Calculations on Br5Cs2GeI (space group I4mm, #107) with LDA yield a hole mass (harmonic mean over directions) of 0.879 m_e.
With SOGGA, we obtain for ordered Na0.5Li0.5NbSe2 (space group P-3m1, #164) a hole mass (harmonic mean over directions) of 0.699 m_e.
Calculations on Br3ClF2SnTl2 (space group Cm, #8) with LDA yield a hole mass (harmonic mean over directions) of 0.869 m_e.
Calculations on AsAuKNaO4 (space group I-4, #82) with TASK yield a hole mass (harmonic mean over directions) of 3.006 m_e.
Calculations on CsRb3Mg4P4 (space group I4mm) with PBEsol yield a hole mass (harmonic mean over directions) of 0.723 m_e and an energy of mixing from CsMgP and RbMgP in the P4/nmm structure of 2.848 meV/atom.
Calculations on a sheet of Mo2S3Te3W (space group Cm, #8) (1 layer) with rVV10 yield a hole mass (harmonic mean over directions) of 4.681 m_e.
With optB88-vdW, we obtain for AgBaSbSe3 (space group P2_1/m, #11) (remark: doubtful) a hole mass (harmonic mean over directions) of 0.909 m_e.
Calculations on CsCuNaP (space group P2_1/m, #11) with LDA yield a hole mass (harmonic mean over directions) of 0.838 m_e.